{"compound": "LiKSi2O5", "space_group": "No. 4", "system": "hole transport", "method": "r²SCAN + spin-orbit coupling", "remark": "The holes are so heavy that they may hop rather than move in bands, which the calculation assumes", "300 K Seebeck coefficient when doped to 1e+18 carriers per cubic centimeter [uV/K]": 813, "300 K Seebeck coefficient when doped to 1e+19 carriers per cubic centimeter [uV/K]": 614, "300 K Seebeck coefficient when doped to 1e+20 carriers per cubic centimeter [uV/K]": 416, "300 K Seebeck coefficient when doped to 1e+21 carriers per cubic centimeter [uV/K]": 215}